Computed values

Task: estimate the MS-PBEl result for neutral Al on the W site (Al_W) in Ti2WAl (No. 123) (relative to the pure elements, supercell of 32 atoms) (remark: doubtful: it includes the strain energy of another functional's geometry).
Answer: formation energy -0.6 eV

Q: What does WC give for a Sc atom occupying a Ge lattice site (Sc_Ge) in A15 Nb3Ge (25% Sc substitution)?
A: The density of states within about 0.4 eV of the Fermi level is 0.947 states/eV per atom.

Task: estimate the AM05 result for TiMnRhCo (F-43m).
Answer: volume 13 Å³ per atom

Q: What does DFT (r2SCAN) give for the (10-10) surface plane of hexagonal ZrO (No. 189) (thickness t = 7.6 Å)?
A: The mean distance to the nearest neighbour is 2.184 Å, the distance between the film's outermost nuclei is 5.742 Å and the shortest distance between two atoms is 2.140 Å.

Task: estimate the MS2 result for the (10-10) surface of Pb5SnS4Se2 (P-3m1) (10.9 Å film) (remark: doubtful: it includes the strain energy of another functional's geometry).
Answer: surface energy 0.4 J/m²

Task: estimate the MACE-MPA-0 (machine-learned potential) result for the (001) surface of BaPdZn2 (Cmcm) (11.3 Å film).
Answer: surface energy 0.7 J/m²

Task: estimate the DFT (r2SCAN) result for Ga3Al3P4As2 (No. 8).
Answer: lattice constant a 14.53 Å, lattice constant b 3.902 Å and lattice constant c 9.324 Å

Task: estimate the DFT-PBEsol result for the (100) surface plane of Ag7Cu2 (No. 12) (thickness t = 4.3 Å).
Answer: surface energy 1.3 J/m²

Task: estimate the DFT (r2SCAN) result for a freestanding sheet of PdSeO3.
Answer: electron affinity 4.3 eV

Task: estimate the hybrid DFT (HSE06) result for the (110) surface of Hf2RuRh (P4/mmm) (9.1 Å film).
Answer: density of states within about 0.2 eV of the Fermi level 0.291 states/eV per atom

Q: What does hybrid DFT (HSE06) give for ordered GaP0.5As0.5 (No. 26)?
A: The lattice constant a is 3.942 Å, the lattice constant b is 7.887 Å and the lattice constant c is 11.13 Å.

Q: What does DFT-PBEsol give for a slab model of the (10-11) surface of Ta7Cr6 (thickness ~8 Å, W replacing the outermost Cr atoms)?
A: The theoretical band gap is 0.0 eV.

Q: What does DFT (r2SCAN) give for the (100) surface plane of Ag3AsS4 (No. 31) (thickness t = 15.5 Å)?
A: The ionization energy is 5.9 eV.

Q: What does DFT (r2SCAN) give for Ca2PdH4 (No. 139)?
A: The lattice constant a is 3.547 Å, the lattice constant c is 13.83 Å, the density is 3.639 g/cm³, the mean distance to the nearest neighbour is 1.990 Å and the shortest distance between two atoms is 1.655 Å.

Task: estimate the PBEsol+DMFT result for a Se atom occupying an O lattice site (Se_O) (next to 2 Ge) in GdMnGe2O7 (No. 67) (site fraction 1/28).
Answer: largest lasting moment of a d shell in the paramagnet 3.921 μB and largest instantaneous moment of a d shell 3.995 μB

Q: What does PBEsol+DMFT give for a Cr atom occupying a Ti lattice site (Cr_Ti) in L21 TiCo2Al (site fraction 1/8)?
A: The largest lasting moment of a d shell in the paramagnet is 2.862 μB and the largest instantaneous moment of a d shell is 3.249 μB.

Task: estimate the DFT-PBEsol result for a Sc atom occupying a Ti lattice site (Sc_Ti) (site 1 of 2) in ordered Ta1.5Nb0.5TiC3 (No. 156) (site fraction 1/8).
Answer: lattice constant a 3.118 Å, lattice constant c 15.25 Å, mean distance from the doped site to its 6 nearest neighbours 2.235 Å and change in volume per atom 0.711 %

Task: estimate the DFT-PBEsol result for a Zn atom occupying an Al lattice site (Zn_Al) in Ni2Cu3Al3 (No. 189) (site fraction 1/9).
Answer: substitution energy 0.7 eV

Q: What does hybrid DFT (HSE06) give for Ba2AuN (R-3m)?
A: The theoretical smallest direct gap is 1.264 eV and the hole mass (harmonic mean over directions) is 0.488 m_e.

Q: What does DFT (LDA) give for the (110) surface plane of RuPtNi2Al2 (No. 99) (thickness t = 7.9 Å) (remark: doubtful: it includes the strain energy of another functional's geometry)?
A: The surface energy is 2.4 J/m².

Q: What does HISS give for the (100) surface plane of Pd7SnGe2 (No. 139) (thickness t = 4.0 Å) (remark: doubtful: it includes the strain energy of another functional's geometry)?
A: The surface energy is 1.3 J/m².

Task: estimate the SevenNet-l3i5 (machine-learned potential) result for a neutral interstitial O atom (O_i) in YSc3Al4N8 (No. 8) (relative to the pure elements, supercell of 48 atoms).
Answer: formation energy -0.5 eV

Task: estimate the PBEsol+D3(BJ) result for the (010) surface plane of ordered NaCl0.8Br0.2 (No. 12) (thickness t = 8.0 Å).
Answer: electron affinity 2.1 eV

Task: estimate the hybrid DFT (HSE06) result for the (10-10) surface plane of K2MnGeF6 (No. 148) (thickness t = 7.0 Å).
Answer: theoretical band gap 4.7 eV

Q: What does WC give for Mg2Si (Fm-3m)?
A: The theoretical gap between filled and empty levels is 0.108 eV.

Task: estimate the SevenNet-l3i5 (machine-learned potential) result for a Co atom occupying a Cu lattice site (Co_Cu) (2-fold site) in CuSbS2 (No. 2) (site fraction 1/8).
Answer: substitution energy -0.2 eV

Q: What does r2SCAN+rVV10 give for a S atom occupying an O lattice site (S_O) (next to 6 Ba) in Ba3NiO5 (No. 140) (site fraction 1/20) (remark: doubtful: it includes the strain energy of another functional's geometry)?
A: The substitution energy is 2.1 eV.

Q: What does PET-OMat-S (machine-learned potential) give for a neutral Te vacancy (next to 3 Ni and 1 Ti) in TiNi2Te3 (P21/m) (24-atom cell, from the pure elements) (remark: doubtful: it includes the strain energy of another functional's geometry)?
A: The formation energy is 2.6 eV.

Task: estimate the DFT-PBEsol result for a neutral Y-site vacancy (V_Y) (next to 3 Ge) in Y8AuGe5 (No. 82) (relative to the pure elements, supercell of 28 atoms).
Answer: formation energy 3.0 eV

Q: What does DFT-PBEsol give for a Sb atom occupying a Si lattice site (Sb_Si) in HfWSi (No. 62) (site fraction 1/8)?
A: The density of states within about 0.4 eV of the Fermi level is 0.449 states/eV per atom.

Q: What does r2SCAN+SOC give for a neutral P-on-Sb antisite (next to 1 Al and 3 In) in In4Al4P5Sb3 (Pm) (64-atom cell)?
A: The theoretical widest gap near the Fermi level is 0.651 eV and the theoretical gap between filled and empty levels is 0.651 eV.

Q: What does DFT (r2SCAN) give for a neutral Si vacancy (site 3 of 3) in ZrCoSi3 (Cmmm) (50-atom cell)?
A: The mean outward shift of the defect site's first shell of neighbours is -0.183 Å and the largest shift of a host atom is 0.214 Å.